Computed values

We ran PBEsol on HfGeO₄ in P4/nbm (remark: doubtful: the cell and its end members may not have kept one structure) and found that its energy of mixing ΔE_mix (reference states: GeO₂ and HfO₂, both in space group Pbcn) is -9.609 meV per atom.